Q: What does rev-vdW-DF2 with spin-orbit coupling give for a bilayer of GaSe-type Ga2SSe (S-Ga-Ga-Se from the bottom) on GaSe in AbbA CbbC stacking (sites lettered from the bottom, anions in capitals, strained to a common lattice) (remark: not checked against measurements)?
A: The E_VBM − E_vac (top-side vacuum, k at 0.14 of Γ→K) is -5.541 eV, the layer-projected weight of the valence band maximum (VBM) on layer 1 from the bottom is 64 %, the layer-projected weight of the valence band maximum (VBM) on layer 2 from the bottom is 36 %, the conduction band minimum at Γ relative to the top vacuum level is -4.205 eV, the CBM weight on layer 1 from the bottom is 14 % and the CBM weight on layer 2 from the bottom is 86 %.